Within DFT-HSE06, Y/P co-substituted HfO₂ (monoclinic, P21/c) with cation fractions of 9.38% and 9.38%, respectively (fully relaxed, single Hf₂₆Y₃P₃O₆₄ SQS) (remark: not checked against measurements) is found to have a calculated band gap (counting any defect levels) of 5.54 eV.
wurtzite GaN with Gd on 16.7% of the cation sites ((0001) film at -1% biaxial strain, one quasi-random Ga40Gd8N48 cell) was studied in DFT-PBEsol (remark: not checked against measurements), where its a lattice parameter equals 3.260 angstrom and its lattice parameter c equals 5.312 angstrom.
the bcc-Mo asymmetric 52.2° Σ75 (3 4̄ 0)/(2 1̄1 10) grain boundary with N impurities (most stable arrangement found, 2.69 solute atoms per nm²) was studied in DFT-r2SCAN, where its min. N-Mo interatomic distance, d_min equals 2.00 angstrom, its average atoms-in-molecules (AIM) charge of the N solutes equals -1.48 e and its mean atomic volume of the N solutes from Voronoi tessellation equals 10.8 Å³.
a shorted capacitor of tetragonal (P4mm) BaTiO3 (001) between Pt(001) electrodes (13 cation planes thick, ending in TiO2, fcc Pt strained to fit the film, abrupt single-domain model) was studied in LDA on r2SCAN+rVV10 geometries (remark: the same calculation in r2SCAN+rVV10 missed its lab check; carriers spilled into the film in r2SCAN+rVV10, so barriers and fields reflect a pinned band edge, not the interface; includes any change in the interface's bonding), where its change in electron barrier height on polarisation reversal (pointing away from the electrode minus towards it) equals 0.45 eV.